First-principles data

Calculations on CrVOI₂ in P4₂/mmc with r²SCAN yield a crystallographic density Dx of 4.99 g/cc, a decomposition energy (negative if stable) of 190 meV/atom and a cohesive energy per atom of 3.85 eV/atom.